* Ru2CaO6 (P-31m), neutral V_{O}, 27-atom supercell: vdW-DF2 (remark: doubtful) net μ_spin per cell 0.128 Bohr magnetons, highest spin moment of any atom 1.207 Bohr magnetons
* Al2SbP (P-4m2): r2SCAN meta-GGA transverse wave speed cT in a polycrystalline solid 3.412 km s⁻¹, θD from the mean sound velocity 387.8 K